Simulation summary

HSE06@PBE predicts that orthorhombic KCNS has a calculated band gap of 5.14 eV.

PBEsol predicts that trigonal Nb3WAl2C2 (P3m1) has a density of states within about 0.4 eV of the Fermi level of 0.373 states/eV per atom.

HSE06 gives C-site O (O(C)) (site 1 of 5) in trigonal SiC (carborundum) (P3m1) (substituted fraction x = 1/35) a lattice constant a of 3.069 Å, a lattice constant c of 12.62 Å, a mean distance from the doped site to its 4 nearest neighbours of 2.049 Å and a change in volume per atom of 0.142 %.

r2SCAN predicts that hexagonal V2RhC (P63/mmc) has a formation energy of -0.58 eV/atom.

PBEsol predicts that a (101)-oriented tetragonal Nb8Au surface (I4/mmm) (d_slab = 9.5 Å) has a surface energy of 2.62 J/m2.

SOGGA11 predicts that Au substituting for Ti in Ti2ZnN (P63/mmc) (1 in 16) (remark: doubtful: it includes the strain energy of another functional's geometry) has a substitution energy of 2.66 eV.

HISS predicts that Cu-site Ag (Ag(Cu)) in monoclinic CoCuF6 (C2/m) (substituted fraction x = 1/4) has a largest spin moment on one atom of 3.340 μB.

LDA gives Al-site Ir (Ir(Al)) in double perovskite strontium aluminum niobate (substituted fraction x = 1/4) (remark: doubtful: it includes the strain energy of another functional's geometry) a substitution energy of 6.81 eV.